r²SCAN and r²SCAN+rVV10 run on Ca(SCN)2·4H2O (space group P3221) finished: ordinary refractive index = 1.638, refractive index for light polarized along the c axis = 1.633
r2SCAN run on Ca2TaN3 (space group Cmc21) finished: refractive index for polarisation parallel to the a-axis = 2.230, refractive index for polarisation parallel to the b-axis = 2.215, refractive index for light polarized along the c axis = 2.273